First-principles data

a-SiO2 (1.4 free OH nm⁻²), etch step (*O)Si(OH)3 + H2O(g) + H2O(g) → *OH + H2O(g) + Si(OH)4(g) (H2O breaking the last Si-O back bond, with a second H2O as the proton's relay; once the site has reacted with 2 H2O), initial d(Si-O) = 1.62, 1.62, 1.63, 1.64 Å at the reacting Si, 1.64 Å bond broken, cell area 1.45 nm² | r2SCAN+rVV10 (remark: this method missed its lab check on barriers; a higher saddle may lie on the way; one patch of a glass that a learned potential made; one site of one small amorphous model; the surface is metastable, as it has a lower form) | E(TS) − E(adsorbed reactants) 1.09 eV | relative TS energy (separated reactants = 0) -0.24 eV | reverse barrier from the adsorbed products 0.69 eV | max(E_later − E_earlier) over all pairs of states on the reaction pathway, desorption included 2.28 eV
otherwise clean Si0.5Ge0.5(001)-2×1, strained to the lattice of Si (−2.0%), reaction SnH2* → SnH* + H* (decomposition of an adsorbed fragment; the group's H moves to a surface Si atom that is two bonds from its site) bridging the two atoms of one dimer (Si and Si), 2.36 nm² cell | RPBE//r2SCAN+rVV10 (remark: r2SCAN+rVV10 missed its lab check on barriers; may be too high, as neighbouring dimers tilt alike at a saddle; may include a dimer's change of tilt; one random arrangement of the alloy) | energy barrier 0.40 eV | backward reaction barrier 1.07 eV
otherwise H-terminated Si(001)-(2×1) with rebonded SB steps, reaction C2H4(g) → C2H4* (addition to dangling bonds; one C atom bonds to each site) at the two atoms of the upper terrace's last dimer (bare Si and bare Si), periodic surface cell, 4.73 nm² | HSE06-D3(BJ)//r2SCAN+rVV10 (remark: r2SCAN+rVV10 missed its lab check on barriers) | surface reaction barrier from the adsorbed reactant, E_act 0.04 eV | saddle-point energy relative to the separated reactants -0.48 eV | backward reaction barrier 1.93 eV
Ge(111) surface with each topmost Ge atom bonded to one H atom, etch step (*Ge)GeF3 → *GeF + GeF2(g) (GeF2 leaving), supercell cross-section 1.25 nm² | rev-vdW-DF2//r2SCAN+rVV10 (remark: r2SCAN+rVV10 missed its lab check on barriers) | activation energy Ea 0.88 eV | max(E_later − E_earlier) over all pairs of states on the reaction pathway, desorption included 0.88 eV
hydroxylated m-HfO2(001) with 7.6 bridging OH per nm², reaction O-Zr(C5H5)(NMe2)2* + H2O → O-Zr(C5H5)(NMe2)(OH)* + HNMe2 (co-reactant's ligand exchange; following O-H* + ZrCp(NMe2)3 → O-Zr(C5H5)(NMe2)2* + HNMe2; the grafted Zr is bonded to two O and one OH of the surface), slab area 1.06 nm² per cell | RPBE//r2SCAN+rVV10 (remark: r2SCAN+rVV10 missed its lab check on barriers; a higher saddle may lie on the way; the barrier may be largely the molecule's release from another site) | E(TS) − E(adsorbed reactants) 0.84 eV | relative energy of the TS (separated reactants = 0) 0.63 eV | reverse barrier from the adsorbed products 1.17 eV
β-Si3N4(0001) with 6.0 NH2 and 6.0 NH per nm², reaction N-H* + Ni(iPr-amd)2 → N-Ni(iPr-amd)* + HiPr-amd (first ligand exchange; iPr-amd = N,N'-diisopropylacetamidinato), 1.50 nm² cell | rev-vdW-DF2//r2SCAN+rVV10 (remark: r2SCAN+rVV10 missed its lab check on barriers; a higher saddle may lie on the way; a spin crossing wasn't calculated) | surface reaction barrier from the adsorbed reactant, E_act 1.46 eV | saddle-point energy relative to the separated reactants -0.02 eV | reverse barrier from the adsorbed products 0.11 eV
amorphous form of GaF3, ligand transfer F* + SiCl4 → Cl* + SiFCl3, which hands Cl to a top Ga atom (originally bonded to 5 F), 1.39 nm^2 surface supercell | HSE06-D3(BJ)//r2SCAN+rVV10 (remark: r2SCAN+rVV10 missed its lab check on barriers; one site of one small amorphous model) | forward activation barrier starting from the adsorbed reactant 0.53 eV | transition-state energy vs. reactants at infinite separation -0.05 eV | reverse barrier from the adsorbed products 1.31 eV | largest cumulative energy rise from any state to a later one on the reaction and desorption pathway 0.53 eV
hydroxylated cubic bixbyite In2O3(111) with 3.4 bridging OH groups per nm², reaction O-Ga(NMe2)2* + H2O → O-Ga(NMe2)(OH)* + HNMe2 (co-reactant's ligand exchange; following O-H* + Ga(NMe2)3 → O-Ga(NMe2)2* + HNMe2; the grafted Ga is bonded to two O of the surface), periodic surface cell, 1.78 nm² | rev-vdW-DF2//r2SCAN+rVV10 (remark: r2SCAN+rVV10 missed its lab check on barriers; a higher saddle may lie on the way; the barrier may be largely the molecule's release from another site) | surface reaction barrier from the adsorbed reactant, E_act 1.47 eV | saddle-point energy relative to the separated reactants 0.38 eV | reverse barrier from the adsorbed products 1.20 eV
4H-SiC (000-1) surface with the remaining sites H-covered, reaction SiF4(g) → SiF3* + F* (dissociative adsorption) at two neighbouring top atoms (bare C and bare C), periodic surface cell, 0.98 nm² | HSE06-D3(BJ)//r2SCAN+rVV10 (remark: r2SCAN+rVV10 missed its lab check on barriers; a barrierless path may exist; a lower path may exist; its electronic state is in doubt) | surface reaction barrier from the adsorbed reactant, E_act 0.76 eV | saddle-point energy relative to the separated reactants 0.40 eV | backward reaction barrier 2.50 eV | overall barrier height, largest energy difference between any state and a later, higher one 0.76 eV